We ran r²SCAN on LuHfAu4 intermetallic [P4/mmm, No. 123] and found that its formation energy ΔE_cp relative to the most competing phases is 9 meV per atom and its density of states at the Fermi level is 0.22 per eV per atom.

We ran r2SCAN+rVV10 on YP12I3 [P-1, No. 2] and found that its formation energy ΔE_cp relative to the most competing phases is 25 meV per atom.

When post-perovskite calcium tin oxide is calculated with r²SCAN, the formation energy ΔE_cp relative to the most competing phases is 33 meV per atom.

When the thorium niobium nitride Th2NbN3 [Immm, No. 71] is calculated with r2SCAN+rVV10, the formation energy ΔE_cp relative to the most competing phases is 91 meV per atom and the density of states at the Fermi level is 0.38 per eV per atom.

When the barium carbide BaC8 [P6/mmm, No. 191] is calculated with r²SCAN, the formation energy ΔE_cp relative to the most competing phases is 6 meV per atom and the density of states at the Fermi level is 0.21 per eV per atom.

When PbInBSe4 [I-4, No. 82] is calculated with r2SCAN+rVV10, the formation energy ΔE_cp relative to the most competing phases is 38 meV per atom.

We ran r²SCAN on Ra3Au [Immm] and found that its formation energy ΔE_cp relative to the most competing phases is -3 meV per atom and its density of states at the Fermi level is 0.75 per eV per atom.

When antimony triiodide (SbI3) [C2/m, No. 12] is calculated with r2SCAN+rVV10, the formation energy ΔE_cp relative to the most competing phases is 21 meV per atom.

We ran r2SCAN+rVV10 on SbS2 [C2/m] and found that its formation energy ΔE_cp relative to the most competing phases is 37 meV per atom.

When aluminium iodide (AlI3) [P2_1/c, No. 14] is calculated with r2SCAN+rVV10, the formation energy ΔE_cp relative to the most competing phases is 7 meV per atom.

We ran r2SCAN+rVV10 on LiBaF3 [Pm-3m] and found that its formation energy ΔE_cp relative to the most competing phases is -38 meV per atom.

We ran r²SCAN on LiTi2Al5 intermetallic [P4/mmm, No. 123] and found that its formation energy ΔE_cp relative to the most competing phases is 29 meV per atom.